VSnSe₃Te (C2/m, No. 12), with the lattice vectors of VPtSe₃Te | DFT (PBEsol) | net magnetization: 0.14 Bohr magnetons per atom
HfWO₅ (Cm, No. 8) | DFT (PBEsol) (remark: doubtful) | conduction-band effective mass: 0.67 m_0
W₂Co₃Cu (R-3m, No. 166) | r2SCAN meta-GGA | elastic stiffness coefficient c13: 162.1 GPa | elastic stiffness coefficient c33: 392.6 GPa | elastic stiffness coefficient c44: 82.44 GPa | largest atomic spin magnetic moment: 1.937 μB | Poisson's ratio (Voigt–Reuss–Hill average): 0.318 | longitudinal sound velocity v_l (polycrystalline): 5.385 km/s
TeAsBr (C2/m, No. 12) | evGW0@r2SCAN | theoretical lowest direct band-gap energy E_dir: 1.680 eV
RuAsSe (P2₁, No. 4), (001) biaxial strain, ε_∥ = +3%, ε_⊥ = 0 | B3LYP | theoretical E_g: 2.07 eV
ordered HgSnAs₀.₅Sb₁.₅ (Amm2, No. 38) | HSE06 hybrid DFT (remark: doubtful: it includes the strain energy of another functional's geometry) | formation energy from the elements: 0.02 eV per atom
ordered Cd₀.₄Mg₀.₆S₀.₆Se₀.₄ (Imm2, No. 44), (010) plane strained biaxially by +0.8% | r2SCAN meta-GGA (remark: doubtful) | harmonic mean of the directional hole effective masses: 0.557 m_0
Ga₇P₅As₂ (I-4m2, No. 119) | MACE-MPA-0+D3(BJ) (machine-learned potential) (remark: without LO-TO splitting) | highest phonon wavenumber at q = 0 (without LO–TO splitting): 369 cm-1
Co₅Pd₄Ni (P3m1, No. 156), -2% uniaxial deformation along [1-100] | DFT (PBEsol) | unit-cell edge length a: 2.580 Å | c lattice constant: 20.86 Å | calculated density: 10.61 g/cm³ | average nearest-neighbor distance ⟨d_NN⟩: 2.496 Å | shortest Ni nearest-neighbour distance: 2.428 Å | longest Ni bond length in the first coordination shell: 2.636 Å
InSbS3 (P3m1), on the lattice of InSbSe3 | TASK | conduction-band effective mass: 0.33 m_0
C₂HCl₅ (Pnma, No. 62) | r2SCAN+D3(BJ) | conduction-band effective mass: 1.79 m_0
Co8P8Te5Se3 (P1) | r2SCAN meta-GGA (remark: doubtful: the cell isn't fully relaxed) | cell volume per atom: 16.1 Å3/atom
ordered Al₂Sn₀.₅Ge₀.₅Te (I-4, No. 82) | LMBJ (remark: doubtful) | conduction-band effective mass: 0.22 m_0
Mg₅HgS₄Se₂ (P3m1, No. 156), (11-20) plane strained biaxially by -4.5% | MACE-MPA-0 (machine-learned potential) | E(ε) − E(0): 19.27 meV/atom | average in-plane stress (tensile positive): -2.480 GPa
Co₂CuAl₄ (I4/mmm, No. 139) | HSE06 hybrid DFT | formation energy from the elements: 0.11 eV per atom
Sb2S2Te (I4/mmm) | PET-OMAD-S (machine-learned potential) | lowest q = 0 optical phonon frequency ν_opt (minus sign if imaginary): -70.31 cm-1
CoGe₂ (I4/mcm, No. 140) | WC | theoretical E_g: 0.00 eV [experiment: CoGe2 (phase not stated): band gap = 0 eV (metallic, no gap)]
Ba₃HfTi₂O₉ (Amm2, No. 38) | DFT (PBEsol) | cell volume per atom: 13.3 Å3/atom
Ta2CuCS2 (P3m1) | DFT-LDA | DOS within ~0.2 eV of E_F: 0.245 states/eV per atom
Cd₂La₃YO₈ (Amm2, No. 38) | DFT-LDA | formation energy from the elements: -2.70 eV per atom
VHf₂SeS₅ (Cm, No. 8), at 2 GPa | r2SCAN+rVV10 | cell volume per atom: 20.3 Å3/atom
C₈H₁₈N₂Se₄ (C2/m, No. 12) | r2SCAN+D3(BJ)-ATM | conduction-band effective mass: 1.44 m_0
Ca₂SbH (P4/nmm, No. 129) | DFT (PBEsol) | conduction-band effective mass: 0.47 m_0
MoRu₃ (Pmm2, No. 25), -1% uniaxial deformation along [010] | r2SCAN meta-GGA | longest Ru bond length in the first coordination shell: 2.776 Å | average lateral strain: 0.260 %
C₁₀H₈Br₂F₂N₂Pt (P-1, No. 2), at 0.5 GPa | r2SCAN+rVV10 | cell volume per atom: 11.6 Å3/atom
CaLaPd₂Pb₂ (P-3m1, No. 164) | HSE06 hybrid DFT | theoretical E_g: 0.00 eV
Co2NiCu2Al5 (Cm) | DFT (PBEsol) | formation energy from the elements: -0.40 eV per atom
Y₃Co₂In₃ (P-62m, No. 189) | HSE06 hybrid DFT | cell volume per atom: 21.7 Å3/atom
Ba₂Mg₄CoPt (Amm2, No. 38), Amm2 ordering, 67% unlike pairs | DFT (PBEsol) | DOS within ~0.4 eV of E_F: 0.784 states/eV per atom | spin polarisation of the electronic states near the Fermi level: -11.53 % | largest atomic spin magnetic moment: 0.302 μB
AuRhGeS₄ (Imma, No. 74) | PET-OMat-S (machine-learned potential) | cell volume per atom: 19.0 Å3/atom
MnCo2Ni9 (P4/mmm), at 4 GPa | MACE-MPA-0 (machine-learned potential) | bulk modulus K: 224 GPa
Hf₃V₂C₄N (R3m, No. 160) | DFT (PBEsol) | formation energy from the elements: -0.90 eV per atom